Computed values

compound & symmetry & theory & result \\
\hline
MgW$_4$O$_{12}$ & P1, triclinic & r2SCAN+U & electrons per atom (filled shells, W 5d) 3.1; band centre from the valence band top (filled shells, W 5d) -6.00 eV; electrons per atom (filled shells, O 2p) 4.9; band centre from the valence band top (filled shells, O 2p) -4.79 eV \\
YRu & P6$_3$/mmc, hexagonal & r2SCAN meta-GGA & electrons per atom (filled shells, Y 4d) 1.9; band centre from the Fermi level (filled shells, Y 4d) -1.98 eV; electrons per atom (filled shells, Ru 4d) 7.4; band centre from the Fermi level (filled shells, Ru 4d) -2.31 eV \\
TlBaPuCl6 & Cc & r2SCAN+U & electrons per atom (filled shells, Tl 6s) 2.0; band centre from the valence band top (filled shells, Tl 6s) -3.50 eV; electrons per atom (filled shells, Tl 6p) 0.7; electrons per atom (filled shells, Ba 5p) 6.0; band centre from the valence band top (filled shells, Ba 5p) -12.43 eV; electrons per atom (filled shells, Pu 6d) 1.8 \\
Y$_3$PtIn$_5$ & P$\bar{6}$2m, hexagonal & r2SCAN meta-GGA & electrons per atom (filled shells, Y 4d) 2.0; band centre from the Fermi level (filled shells, Y 4d) -2.20 eV; electrons per atom (filled shells, Pt 5d) 8.9; band centre from the Fermi level (filled shells, Pt 5d) -3.66 eV; electrons per atom (filled shells, In 5s) 1.0; band centre from the Fermi level (filled shells, In 5s) -6.33 eV \\
cesium carbonate & P2$_1$/c, monoclinic & r2SCAN meta-GGA & electrons per atom (filled shells, Cs 5p) 5.9; band centre from the valence band top (filled shells, Cs 5p) -7.42 eV; electrons per atom (filled shells, C 2p) 1.4; band centre from the valence band top (filled shells, C 2p) -5.49 eV; electrons per atom (filled shells, O 2p) 4.9; band centre from the valence band top (filled shells, O 2p) -2.73 eV \\
Y2ZrIr4Ga3 & P-4m2 & r2SCAN meta-GGA & electrons per atom (filled shells, Y 4d) 1.8; band centre from the Fermi level (filled shells, Y 4d) -2.74 eV; electrons per atom (filled shells, Zr 4d) 2.9; band centre from the Fermi level (filled shells, Zr 4d) -2.78 eV; electrons per atom (filled shells, Ir 5d) 8.1; band centre from the Fermi level (filled shells, Ir 5d) -2.70 eV \\
La2Pt2Sb & P4/mbm & r2SCAN meta-GGA & electrons per atom (filled shells, Sb 5s) 1.6; band centre from the Fermi level (filled shells, Sb 5s) -9.37 eV; electrons per atom (filled shells, Sb 5p) 3.5; band centre from the Fermi level (filled shells, Sb 5p) -2.71 eV \\
C$_8$H$_9$BrOS & P$\bar{1}$, triclinic & r2SCAN+rVV10 & electrons per atom (filled shells, S 3p) 4.0; band centre from the valence band top (filled shells, S 3p) -2.38 eV; electrons per atom (filled shells, Br 4p) 5.1; band centre from the valence band top (filled shells, Br 4p) -2.60 eV \\